Calculated properties

Task: estimate the r2SCAN result for Al13Gd9Ca3Si7O44N4 [C2, #5].
Answer: heat of formation -3.25 eV per atom

Q: What does r2SCAN+rVV10 give for Mo2WNb2O14 [C2/c, #15]?
A: The heat of formation is -2.42 eV per atom.

Q: What does PBEsol give for HfNiO3 [R3c, #161]?
A: The bulk modulus is 190 GPa.

Q: What does HSE06 give for V5MnNa18Cl36 [P-1, #2]?
A: The heat of formation is -1.82 eV per atom.

Q: What does PBEsol give for a Th2PO2(0001) slab [P-3m1, #164]?
A: The surface energy σ is 0.98 J m-2.

Task: estimate the r2SCAN result for Pt9OsNi8Co2 [I4/m, #87].
Answer: net magnetic moment μ 0.80 μB/atom

Q: What does HSE06 give for NbBi3O8 [P-1, #2]?
A: The computed lowest direct bandgap is 2.30 eV.

Q: What does r2SCAN give for a CuIr(0001) slab [R-3m, #166] (slab: large)?
A: The H2O adsorption energy (r2SCAN) is -0.48 eV, the NH3 adsorption energy (r2SCAN) is -0.91 eV and the E_ads(H2O) − E_ads(NH3) (r2SCAN) is 0.43 eV.

Task: estimate the r2SCAN result for Nb8Si11As5 [Amm2, #38].
Answer: net magnetic moment μ 0.00 μB/atom

Task: estimate the r2SCAN result for Eu3ClF6 [P6_3/m, #176].
Answer: density 6.13 g cm⁻³, formation energy with respect to competing phases -23 meV per atom, atomisation energy per atom 5.35 eV per atom and DOS at the Fermi level 1.51 per eV per atom

Task: estimate the r2SCAN result for strontium tellurate (SrTeO4) [Pbcn, #60].
Answer: density 5.02 g cm⁻³, formation energy with respect to competing phases -112 meV per atom and atomisation energy per atom 4.53 eV per atom

Q: What does r2SCAN give for a (101) slab of calcium monoaluminate (CaAl2O4) [P2_1/m, #11]?
A: The surface energy σ is 1.22 J m-2.

Task: estimate the r2SCAN+rVV10 result for the (10-10) surface of Ba3SnO [P63/mmc].
Answer: surface energy σ 0.71 J m-2

Q: What does PBEsol give for IrTa2C2 [I4/mmm, #139]?
A: The bulk modulus is 321 GPa.

Task: estimate the HSE06 result for GaAlAs2O8 [P-1].
Answer: computed lowest direct bandgap 3.61 eV and computed E_g (with SOC) 3.61 eV

Task: estimate the r2SCAN result for NaBiTe2 [Fd-3m].
Answer: bulk modulus 31 GPa

Q: What does r2SCAN give for BiZnAsO6 [P-31c]?
A: The density is 7.50 g cm⁻³, the formation energy with respect to competing phases is 151 meV per atom and the atomisation energy per atom is 3.80 eV per atom.

Q: What does r2SCAN+rVV10 give for Ge4Re3Te3 [Im-3m]?
A: The computed VBM–CBM gap is 0.61 eV.

Q: What does r2SCAN give for Ca5Ge3H [I4/mcm]?
A: The shear modulus is 33 GPa and the E-modulus is 80 GPa.

Q: What does r2SCAN give for InPd24Cu7S14 [Cm, #8]?
A: The shear modulus is 40 GPa and the E-modulus is 110 GPa.

Task: estimate the r2SCAN result for Sm3Si2B12 [Cmmm, #65].
Answer: V/N 11.6 Å^3/atom

Q: What does r2SCAN+rVV10 give for RhPdTe2 [P-3m1, #164]?
A: The net magnetic moment μ is 0.00 μB/atom.

Task: estimate the DD-RSH-CAM with spin-orbit coupling result for ScSBr [Pmmn, #59].
Answer: computed DD-RSH-CAM minimum direct gap minus fundamental gap 0.02 eV

Q: What does r2SCAN give for an IrPd3Te4(01-12) slab [P-3m1, #164]?
A: The work function Φ is 4.71 eV.